Computed values

compound; symmetry; case; theory; minimum I-Ni distance [Å]; minimum I-Al distance [Å]; off-center displacement of I from the vacancy at the nearest ideal Al site [Å]
Ni2Al3; P-3m1; I at an interstitial site (I_i), ground-state site, kick-out geometry with I on the Al site, I neighbors: 6 Ni and 6 Al, matrix Al shifted off-lattice; DFT (r2SCAN); 2.49; 2.96; 0.03